| Compound | Case | Theory | Remark | Result |
|---|---|---|---|---|
| amorphous In-Ga-O with In:Ga = 1:5 | Ga atom (bonded to 4 O; 3.81 Å from the defect) at an O vacancy holding two H (charge 0; as two H on metals; the missing O was bonded to 3 Ga; nearest metals Ga at 1.9 Å, Ga at 2.0 Å, Ga at 2.1 Å, Ga at 3.7 Å and Ga at 3.9 Å) | LAK on r²SCAN geometries | such values missed their lab check; a learned potential made the glass | quadrupole interaction constant C_Q of the ⁷¹Ga nucleus -14.5 MHz |
| amorphous oxide with a metal composition of In:Ga:Zn = 3:1:1 | Ga atom (bonded to 4 O; 3.20 Å from the defect) at interstitial H (charge -1; as H on metal; nearest metals In at 1.8 Å, In at 2.3 Å, In at 2.7 Å, In at 3.0 Å and Ga at 3.2 Å) | LAK on r²SCAN geometries | such values missed their lab check; a learned potential made the glass; usually not the lowest form at this charge | quadrupole interaction constant C_Q of the ⁷¹Ga nucleus -15.5 MHz |
| amorphous InGaZnO4 | Ga atom (bonded to 4 O; 2.88 Å from the defect) at an O vacancy with one H 2.7 Å away (charge -1; as H on metal; the missing O was bonded to 1 In and 2 Zn; the metals nearest to the vacant site are Zn at 1.2 Å, Zn at 1.8 Å, In at 2.3 Å, Ga at 2.9 Å and Ga at 2.9 Å) | HSE06 on r²SCAN geometries | such values missed their lab check; a learned potential made the glass; metals trap two of the electrons, and in HSE06 such forms are almost never as stable as charge +1 | quadrupole interaction constant C_Q of the ⁷¹Ga nucleus 18.7 MHz |
| amorphous In-Ga-O with In:Ga = 1:2 | Ga atom (bonded to 4 O at 1.81 to 1.91 Å), quenched structure 7, no defects | r²SCAN | such values missed their lab check; a learned potential made the glass | quadrupole interaction constant C_Q of the ⁷¹Ga nucleus 26.1 MHz; quadrupolar asymmetry parameter ηQ 0.41 |
| amorphous Ga-Zn-O with Ga:Zn = 2:1 | Ga atom (bonded to 4 O; 2.96 Å from the defect) at interstitial H (charge -1; as a hydroxyl; nearest metals Ga at 2.5 Å, Zn at 2.6 Å, Ga at 2.7 Å, Zn at 2.7 Å and Zn at 2.9 Å) | HSE06 on r²SCAN geometries | such values missed their lab check; a learned potential made the glass; metals trap two of the electrons; includes a lasting rearrangement of the glass | quadrupole interaction constant C_Q of the ⁷¹Ga nucleus 21.8 MHz |
| amorphous Ga2O3 | Ga atom (bonded to 4 O; to 5 O without the defect; 2.78 Å from the defect) at interstitial H (charge -1; as a hydroxyl; nearest metals Ga at 2.4 Å, Ga at 2.6 Å, Ga at 2.6 Å, Ga at 2.7 Å and Ga at 2.8 Å) | LAK on r²SCAN geometries | such values missed their lab check; a learned potential made the glass; metals trap two of the electrons; includes a lasting rearrangement of the glass | quadrupole interaction constant C_Q of the ⁷¹Ga nucleus 8.1 MHz |
| amorphous Ga-Zn-O with Ga:Zn = 1:1 | Ga atom (bonded to 4 O; 3.85 Å from the defect) at interstitial H (charge -1; as a hydroxyl; nearest metals Ga at 2.5 Å, Ga at 2.6 Å, Zn at 2.6 Å, Zn at 2.9 Å and Zn at 3.4 Å) | HSE06 on r²SCAN geometries | such values missed their lab check; a learned potential made the glass; metals trap two of the electrons; includes a lasting rearrangement of the glass | quadrupole interaction constant C_Q of the ⁷¹Ga nucleus 13.3 MHz |
| amorphous In-Ga-Zn oxide (In:Ga:Zn = 2:3:1) | Ga atom (neighbours O at 1.83, 1.84 and 1.85 Å; H at 1.62 Å; nearest metal Ga at 3.19 Å; 1.62 Å from the defect) at an O vacancy holding one H (charge +1; as H on metal; the missing O was bonded to 2 In and 2 Ga; nearest metals Ga at 1.9 Å, In at 2.3 Å, Ga at 2.5 Å, In at 2.8 Å and Ga at 3.6 Å) | HSE06 on r²SCAN geometries | such values missed their lab check; a learned potential made the glass | quadrupole interaction constant C_Q of the ⁷¹Ga nucleus 3.1 MHz; quadrupolar asymmetry parameter ηQ 0.62 |